According to r2SCAN+rVV10 shifted to the HSE06 gap, C16H20CoO10 (space group P-1, triclinic) has a refractive index at 589 nm for light polarized at 48° to a of 1.50, a refractive index at 589 nm in a direction 34° from the b axis of 1.78 and a refractive index at 39° from [001] at a wavelength of 589 nm of 1.91.